DFT results

TiRhIrAl intermetallic [F-43m] by r2SCAN meta-GGA => DOS at the Fermi level 0.50 per eV per atom